Computed values

[HSE] tetragonal P42/nmc ZrO₂ containing 12.5 Al atoms per 100 cation sites and 3.12 compensating vacancies per 100 O sites (dopants successively filling adjacent cation sheets normal to the polar phase's [010] direction), stress-free, Zr28Al4O62 cell (remark: not checked against measurements): smallest pseudocubic lattice constant = 5.023 angstrom, intermediate pseudo-cubic cell parameter = 5.068 angstrom, longest edge of the pseudocubic cell = 5.139 angstrom
[B3LYP-D4/C-PCM] aqueous-phase Si–C scission by HF in the Si(OH)₃-CH₂SiH₃ cluster model of SiC or SiCO, 3 further explicit waters, etchant at 1 mol/L, dissociative path (remark: this method missed its lab check): Gibbs free energy rise ΔG (25 °C, between the two barrier-defining points of ωB97M-V) = 154.7 kJ mol⁻¹
[harmonic transition-state theory on r²SCAN+rVV10//rev-vdW-DF2] Al(CH₃)₂Cl₂ + RhCl₂ → Al(CH₃)Cl₂ + Rh(CH₃)Cl₂ reaction with all species adsorbed on Al/Rh-terminated RhAl(110) (remark: the same calculation in rev-vdW-DF2 missed its lab check on barriers; a lower path, on which other bonds change too, may exist): base-10 logarithm of the per-site forward rate constant in s⁻¹ at 200 °C and unit coverages = 0.0, base-10 logarithm of the per-site forward rate constant in s⁻¹ at 300 °C and unit coverages = 2.1, base-10 logarithm of the per-site forward rate constant in s⁻¹ at 400 °C and unit coverages = 3.6, log10 of the reverse reaction rate per site in s⁻¹ at unit coverages and 300 °C = 0.1
[r²SCAN ΔSCF] amorphous phase of In-Ga-Zn-O with 1:1:2 cation stoichiometry, In atom (with a share of the trapped electrons; neighbours O at 2.17, 2.19, 2.23 and 2.28 Å; nearest metal Zn at 2.66 Å; 1.89 Å from the defect) at an O vacancy (charge 0; the missing O was bonded to 1 In, 1 Ga and 2 Zn; nearest metals Zn at 1.6 Å, In at 1.9 Å, Zn at 2.3 Å, Ga at 2.5 Å and Zn at 3.2 Å) (remark: not checked against measurements; a learned potential made the glass; it may ionize in a larger cell; includes a lasting rearrangement of the glass): XPS chemical shift ΔE_b of the In 3d level relative to its mean in the defect-free film = -0.55 eV
[r²SCAN+rVV10] adsorption system of Pt(PF₃)₄ on hydroxylated Al₂O₃(0001) (α phase), 15.3 bridging OH nm^-2, coverage 0.73 per nm², intact: E_def(surface) = 0.03 eV, adsorbate deformation energy = 0.03 eV, adsorbate-surface interaction energy E_int at the adsorbed geometry = -0.84 eV, non-local van der Waals contribution to the adsorption energy = -0.53 eV
[r²SCAN+rVV10] SiH₂Cl₂ adsorption complex on clean Co(0001), coverage 1.19 per nm², reacted: split into SiCl2 (on Co) and 2 × H (on Co), 2 Si-H bonds opened (remark: this method missed its lab check): reactive adsorption energy relative to the gas-phase molecule (negative = exothermic) = -2.52 eV
[HSE] InGaZnO4 [P2/m], Sb on Ga's site, Ga and Zn ordered in rows, charge +1, spin 1/2, about Cs symmetry, nucleus: O with 1 Ga at 1.88 Å, 1 Sb at 2.02 Å and 1 Zn at 2.03 Å, 2.02 Å from the atom with the most spin, mean of 2 alike (remark: this charge is never the stable one): local p-channel spin population (PAW-sphere projection) = 0.106 electrons
[GGA-PBEsol] vacancy-compensated Sr-doped Pca2₁ Hf₀.₅Zr₀.₅O₂, Sr on 3.12% of cation sites and vacancies on 1.56% of O sites, (111) film at 0% biaxial strain, one quasi-random Zr16Hf15SrO63 cell, single domain, axis 1 the long one and 3 along the polarization as counted from fluorite (remark: not checked against measurements): second-order elastic constant C11 = 361 GPa, second-order elastic constant C22 = 364 GPa, second-order elastic constant C33 = 361 GPa, second-order elastic constant C23 = 122 GPa, second-order elastic constant C13 = 114 GPa, second-order elastic constant C12 = 143 GPa